compound & case & functional & remark & stable charge with the Fermi level at the VBM of amorphous HfO2 [e] & stable charge with the Fermi level at the CBM of amorphous HfO2 [e] \\
\hline
Hf-site Ge near the a-HfO2/a-SiO2 interface & 0.1 Å from interface 2 in a-HfO2, coordinated by 7 O & r²SCAN & one site in one model; shallow levels aren't counted; includes a wider rearrangement of the stack & 2 & -2 \\